DFT results

formula & symmetry & system & theory & remark & result \\
\hline
Y2ZnO4 & C2/m & Bi substituting for Y (site 2 of 2), 1 in 8 & PET-OMat-S (machine-learned potential) & - & substitution energy 6.29 eV \\
Ba2CoZnN & P4/mmm & iridium atom occupying a cobalt lattice site, 1 in 6 & GGA-PBEsol & - & substitution energy -0.52 eV \\
TiAuAl & F-43m & Hg substituting for Al, 1 in 8 & GGA-PBEsol & doubtful: the moment doesn't fit the electron count, so bands are partly filled on this k-mesh & net magnetic moment of the simulation cell (spin only) 0.775 μB; largest local spin magnetic moment μ_spin 0.139 μB \\
Ag5Pd3Al & Imm2 & - & r2SCAN meta-GGA & - & formation energy -0.20 eV atom⁻¹ \\
Sn5Se6(010) surface & C2/m & 18.4 Å film & HSE06 hybrid DFT & - & work function Φ 4.75 eV \\
Ni8P & I4/mmm & cobalt atom occupying a nickel lattice site (next to 11 Ni and 1 P), 1 in 24 & r2SCAN+rVV10 & - & density of electronic states g(E) within roughly 0.4 eV on either side of the Fermi level 0.966 states/eV per atom; spin polarisation of the electronic states near the Fermi level -53.97 %; net magnetic moment of the simulation cell (spin only) 13.57 μB; largest local spin magnetic moment μ_spin 1.913 μB \\
Co3ZnC & R-3m & indium atom occupying a zinc lattice site, 1 in 7 & GGA-PBEsol & - & substitution energy 0.00 eV \\
CuNi3Al6 & Amm2 & - & HISS & doubtful: the cell and its end members may not have kept one structure & mixing energy relative to Ni2Al3 and Cu2Al3 in the I4/mmm structure -0.028 meV atom⁻¹ \\